## Ga3BN2As2 [Cm], neutral Ga vacancy (site 2 of 3), 32-atom cell
r2SCAN+D3(BJ) results
density of electronic states g(E) within roughly 0.4 eV on either side of the Fermi level: 0.183 states/eV per atom

## Hf4Zr3C7 [R-3m], neutral Zr vacancy (site 2 of 2), 42-atom cell, from the pure elements
r2SCAN results
defect formation energy: 9.8 eV

## RhPtPd4, (001) film, about 13 Å thick (on the ordered crystal's own axes), with Ag for the outermost Pd
PBEsol results
mean NN distance: 2.668 angstrom
height difference Δz between the highest and lowest atoms: 12.23 angstrom
distance from a substituted site to the nearest host atom in the film: 2.708 angstrom

## Ca₂SnGeSe₄ [P2/m], lithium at the germanium position, 1 in every 4 substituted
r2SCAN+SOC results
remark: doubtful: it includes the strain energy of another functional's geometry
substitutional energy: -2.0 eV

## TaNi₂Al, thin film exposing the (110) face, with a thickness of about 13 Å
HSE06 results
theoretical electronic band gap: 0.0 eV

## Ag₃InTiSe₄ [P4̄3m]
LDA results
enthalpy of formation: -0.3 eV atom⁻¹

## CuSiO₃ (copper(II) metasilicate) [Pmma]
LDA results
remark: not the ground state
largest local magnetic moment (spin contribution): 0.599 Bohr magnetons

## Ca₅ZnIn₄ [P4/mmm], (110) facet, film 10.7 angstroms in thickness
r2SCAN+SOC results
remark: doubtful: it includes the strain energy of another functional's geometry
surface energy: 0.7 J/m²